Computed values

bare W(110) surface, reaction SiH3(NSi2H6) → SiH2(NSi2H6)* + H* at a full inhibitor layer of (dimethylamino)trimethylsilane (bound by SiMe3(NMe2) → SiC5H14N* + ½ H2; 2.0 per nm²), less one molecule per cell,, cell footprint 1.48 nm² by rev-vdW-DF2//r²SCAN+rVV10 (remark: not checked against measurements) -> transition-state energy (relative to the separated reactants) -5.95 eV, activation barrier (from the adsorbed state) 0.06 eV, shift of the transition-state energy by the inhibitor (inhibited less uninhibited surface, each at its best site) 0.04 eV, reaction energy (from the separated reactants to the adsorbed products) -6.32 eV